First-principles data

1. tetragonal ordered Rb0.5K0.5NaSe0.25S0.75 [I4mm, tetragonal]: r²SCAN ω_max(Γ) of the simulation cell 235.4 1/cm, ΔH_mix relative to RbKNa2Se2 (P4mm) and RbKNa2S2 (P4mm) 4.189 meV per atom
2. orthorhombic intermetallic NiCo [Fddd, orthorhombic]: PET-OMat-S (machine-learned potential) ω_max(Γ) of the simulation cell 277.1 1/cm
3. orthorhombic Y2La2O4TeSe [Amm2, orthorhombic]: SevenNet-l3i5 (machine-learned potential) ω_max(Γ) of the simulation cell 554.8 1/cm, ΔH_mix relative to LaYO2Te (I4mm) and LaYO2Se (I4mm) 4.507 meV per atom
4. monoclinic ZnAlBiTe (zinc aluminum bismuth telluride) [Cm, monoclinic]: GGA-PBEsol ω_max(Γ) of the simulation cell 301.7 1/cm
5. monoclinic BiSbTi4O11 [Cm, monoclinic]: r²SCAN ω_max(Γ) of the simulation cell 911.3 1/cm
6. tetragonal CsGaS2 (cesium gallium sulfide) [I4/mcm, tetragonal]: r²SCAN ω_max(Γ) of the simulation cell 367.2 1/cm
7. tetragonal PtTl2Br5Cl [I4mm, tetragonal]: r²SCAN ω_max(Γ) of the simulation cell 311.4 1/cm
8. monoclinic Zn2P (zinc phosphide) [C2/m, monoclinic]: PET-MAD-S 1.6 (machine-learned potential) ω_max(Γ) of the simulation cell 425.2 1/cm
9. CsGaAsH [P3m1]: PBE0-1/3 ω_max(Γ) of the simulation cell 1676 1/cm
10. C16 NiZr2 [I4/mcm, tetragonal]: EAM (force field) ω_max(Γ) of the simulation cell 262.8 1/cm
11. monoclinic ordered In0.2Ga0.8P0.8Sb0.2 [Cm, monoclinic]: HSE ω_max(Γ) of the simulation cell 375.0 1/cm, ΔH_mix relative to In5P4Sb (Cm) and Ga5P4Sb (Cm) 6.889 meV per atom
12. K2NaH3F6 [C2/m]: r²SCAN ω_max(Γ) of the simulation cell 1417 1/cm, ΔH_mix relative to KHF2 (R-3m) and NaHF2 (R-3m) 4.954 meV per atom
13. triclinic AuAgSrBaO4 [P-1, triclinic]: r²SCAN+D4 ω_max(Γ) of the simulation cell 554.5 1/cm, ΔH_mix relative to Sr2AgAuO4 (C2/m) and Ba2AgAuO4 (C2/m) 2.599 meV per atom
14. monoclinic Ga2CaSiP3N [Cm, monoclinic]: r²SCAN ω_max(Γ) of the simulation cell 804.7 1/cm
15. A15 BiNb3: GGA-PBEsol ω_max(Γ) of the simulation cell 223.6 1/cm, νH 0.314, longitudinal wave speed cL in a polycrystal 5.029 km s⁻¹, vt (polycrystal) 2.621 km s⁻¹, Debye temperature from elastic constants 329.1 K
16. rhombohedral BaAlBSnO6 [R3, rhombohedral]: MACE-MPA-0 (machine-learned potential) ω_max(Γ) of the simulation cell 1060 1/cm